Simulation summary

formula, space group, case, theory, remark, result
"Si(100)-(2×1), with one H on each dimer atom", -, "band of the antisymmetric deformation of CH3 bonded to O (4 modes per cell) at the reacting site after the step Si-H* + SiPh(OMe)3 → Si-SiPh(OMe)2* + MeOH, 1.2 nm² cell", r2SCAN+rVV10, the product may have lower forms, intensity-weighted centroid of the harmonic frequencies 1479 cm^-1; harmonic frequency with H replaced by D 1066 cm^-1
"aminated monoclinic HfO2(001), with 3.8 bridging NH2 and 3.8 bridging OH per nm²", -, "band of the scissor of NH2 bonded to two Hf (one mode per cell) at the reacting site after the step N-H* + MoO2Cl2 → N-MoO2Cl* + HCl, 1.1 nm² cell", r2SCAN+rVV10, such values missed their lab check in r2SCAN+rVV10; the product may have lower forms, harmonic frequency 1563 cm^-1; harmonic frequency with H replaced by D 1149 cm^-1
alpha-Ge, -, "Li_i-In_Ge associate, at the measured lattice, charge 0, C3v symmetry, local vibrational mode: the highest of 2, mainly a stretch of In-Li", DFT-r2SCAN, -, "harmonic vibrational frequency 380 cm^-1; harmonic vibrational frequency (64-site supercell, single k-point) 386 cm^-1; harmonic mode frequency ω (defect Li as ⁶Li instead of ⁷Li) 407 cm^-1"
α-cristobalite SiO2(101) with 4.9 single silanols per nm², -, "band of the bend of OH bonded to Hf and Si (mixed with the Si-O stretch of O bonded to Hf and Si; 2 modes per cell) at the reacting site after the step O-HfBr3* + NH3 → O-HfBr2(NH2)* + HBr (earlier: HfBr4 binds at O-H and loses Br as HBr), 1.6 nm² cell", HSE06-D3(BJ), such values missed their lab check in r2SCAN+rVV10; the product may have lower forms, intensity-weighted centroid of the harmonic frequencies 1049 cm^-1
tetragonal rutile O2Sn, -, "N_O-Al_Sn associate, charge +4, C1 symmetry, local vibrational mode: the 3rd highest of 6 found about its light atoms, mainly a stretch of O-Al", HSE06 at r2SCAN's lattice, "its lab check passed, but had no case like this; the defect has a further local mode, which wasn't calculated", harmonic vibrational frequency 859 cm^-1
A-type La2O3, -, "F_O-Al_La associate, charge +1, at a 6-fold site of O, Cs symmetry, local vibrational mode: the 3rd highest of 4, mostly of atoms other than the defect's Al and F", HSE06 at r2SCAN's lattice, "its lab check passed, but had no case like this", "harmonic vibrational frequency (70-site supercell, single k-point) 664 cm^-1"
zinc-blende InP, "F-43m, #216", "Va_In-O_P associate, charge -2, C3v symmetry, local vibrational mode: the highest of 2, 2-fold degenerate", HSE06 at r2SCAN's lattice, the cell may be too small, "harmonic vibrational frequency (64-site supercell, single k-point) 423 cm^-1"
a-InGaZnO4 surface at a coverage of 6.9 OH/nm², -, "band of the bend of OH bonded to Ga and In (the lower in wavenumber of 2 such; one mode per cell) at the reacting site after the step O-ZrCl3* + H2O → O-ZrCl2(OH)* + HCl (earlier: ZrCl4 binds at O-H and loses Cl as HCl), cell area 1.2 nm²", DFT-PBEsol, "such values missed their lab check in r2SCAN+rVV10; one small patch, and a learned potential made the glass; other bonds also changed, which the equation doesn't show; the product may have lower forms", harmonic frequency 860 cm^-1
bare (10-10) surface of AlN, -, "band of the symmetric C-H stretch of CH3 bonded to N (6 modes per cell) at the reacting site after the step Hf(NMe2)4 → Hf(NMe2)3* + NMe2*, cell area 0.9 nm²", HSE06-D3(BJ), the product may have lower forms, intensity-weighted centroid of the harmonic frequencies 2974 cm^-1
hydroxyl-covered (0001) face of alpha-Al2O3 with 15.3 bridged OH groups/nm², -, "band of the Al-O stretch of OH bonded to two Al and Hf (the higher in wavenumber of 2 such; one mode per cell) at the reacting site after the step O-H* + O-HfCl3* → (O)2HfCl2* + HCl (earlier: HfCl4 binds at O-H and loses Cl as HCl), cell area 1.4 nm²", DFT-PBEsol, "such values missed their lab check in r2SCAN+rVV10; the product may have lower forms; less sure, as it couples to atoms that were held", harmonic frequency 676 cm^-1
zircon-type HfO4Si, -, "Y_Hf-N_O associate, charge 0, Cs symmetry, local vibrational mode: the only one, mainly a stretch of Si-N, in a phonon gap", RPBE at r2SCAN's lattice, "its lab check passed, but had no case like this", harmonic vibrational frequency 876 cm^-1
bare (0001)-oriented Co, -, "band of the C-C stretch of CH bonded to two C (mixed with the bend of CH bonded to two C and Co; the 4th highest in wavenumber of 4 such; one mode per cell) at the reacting site after the step aniline → NHPh* + H* (aniline dissociates at a bond to H), cell area 0.8 nm²", r2SCAN+rVV10, such values missed their lab check in r2SCAN+rVV10; the product may have lower forms, harmonic frequency 937 cm^-1
rutile GeO2, P42/mnm, "Al on Ge's site next to N on O's site, charge +4, C1 symmetry, local vibrational mode: the 3rd highest of 4 found about its light atoms, mainly a stretch of O-Al", RPBE at r2SCAN's lattice, "its lab check passed, but had no case like this; the defect has a further local mode, which wasn't calculated; further local modes may be missing", harmonic vibrational frequency 931 cm^-1
bixbyite O3Y2, -, "Si_Y-N_O associate, charge +1, C1 symmetry, local vibrational mode: the 2nd highest of 5", HSE06 at r2SCAN's lattice, "its lab check passed, but had no case like this", harmonic vibrational frequency 780 cm^-1
zinc-blende AsGa, "F-43m, #216", "Cu_Ga-B_Ga associate, charge -2, Cs symmetry, local vibrational mode: the 3rd highest of 3", RPBE at r2SCAN's lattice, -, "harmonic vibrational frequency (64-site supercell, single k-point) 477 cm^-1"
rock-salt MgO, -, "Sc_Mg-B_Mg associate, charge +2, Cs symmetry, local vibrational mode: the 2nd highest of 4", PBEsol at r2SCAN's lattice, "its lab check passed, but had no case like this", harmonic vibrational frequency 1133 cm^-1
OH-terminated 4H-SiC(0001) (one OH per surface Si atom), -, "band of the O-H stretch of weakly hydrogen-bonded OH bonded to Si (one mode per cell) at the reacting site after the step O-H* + Hf(NMe2)4 → O-Hf(NMe2)3* + HNMe2, cell area 1.0 nm²", r2SCAN+rVV10, an idealized termination; the product may have lower forms, harmonic frequency 3702 cm^-1; harmonic frequency with H replaced by D 2693 cm^-1
bare (111)-oriented Al, -, "band of the umbrella of CH3 bonded to Si (3 modes per cell) at the reacting site after the step SiMe3(NMe2) → SiMe3* + NMe2*, cell area 1.1 nm²", r2SCAN+rVV10, such values missed their lab check in r2SCAN+rVV10; the product may have lower forms, intensity-weighted centroid of the harmonic frequencies 1245 cm^-1; harmonic frequency with H replaced by D 977 cm^-1
bare (0001)-oriented Ru, -, "band of the rock of CH2 bonded to C and Zn (one mode per cell) at the reacting site before the step ZnEt* → Zn* + Et* (earlier: ZnEt2 dissociates at its bond to Et), cell area 1.0 nm²", DFT-PBEsol, such values missed their lab check in r2SCAN+rVV10, harmonic frequency 580 cm^-1
bare (110)-oriented Mo, -, "band of the antisymmetric C-H stretch of CH3 bonded to C (6 modes per cell) at the reacting site after the step SiH3(NiPr2) → SiH3* + NiPr2*, cell area 1.1 nm²", r2SCAN+rVV10, such values missed their lab check in r2SCAN+rVV10; the product may have lower forms, intensity-weighted centroid of the harmonic frequencies 3110 cm^-1; anharmonicity-corrected wavenumber (Morse model) 2977 cm^-1; harmonic frequency with H replaced by D 2303 cm^-1
β-Si3N4(0001) with NH2 and NH coverages of 6.0 and 6.0 nm⁻², -, "band of the rock of NH2 bonded to Si (mixed with the antisymmetric Si-N stretch of NH bonded to two Si; the 3rd highest in wavenumber of 3 such; one mode per cell) at the reacting site before the step N-H* + N-Hf(NH2)3* → (N)2Hf(NH2)2* + NH3 (earlier: HfCl4 binds at N-H and loses Cl as HCl, then NH3 replaces the grafted group's Cl with NH2, releasing HCl (three times)), cell area 1.5 nm²", DFT-PBEsol, "such values missed their lab check in r2SCAN+rVV10; less sure, as it couples to atoms that were held", harmonic frequency 886 cm^-1
wurtzite GaN, -, "S_N-Fe_Ga associate, charge 0, Cs symmetry, local vibrational mode: the highest of 3, mainly a stretch of Ga-S, in a phonon gap", HSE06 at r2SCAN's lattice, "its lab check passed, but had no case like this", harmonic vibrational frequency 415 cm^-1
bare (111)-oriented Ir, -, "band of the bend of CH bonded to two C and Co (mixed with the C-C stretch of CH bonded to two C and Co; the 4th highest in wavenumber of 6 such; 2 modes per cell) at the reacting site after the step CoCp(CO)2 → Co(C5H5)(CO)* + CO*, cell area 1.0 nm²", rev-vdW-DF2, such values missed their lab check in r2SCAN+rVV10; the product may have lower forms, intensity-weighted centroid of the harmonic frequencies 989 cm^-1